Calculated properties

ScNi₇ (space group P6̄m2), V_Ni× center (site 1 of 3), 24-atom cell, Sc-rich by rMS-RPBEl (remark: doubtful: it includes the strain energy of another functional's geometry) => defect formation enthalpy ΔH_f 1.9 eV
MgZn₂S₃ (space group Cmc2₁), V_Zn× center, 48-atom cell by MS1 => net μ_spin per cell 2 μ_B, maximum site-projected spin moment 0.260 μ_B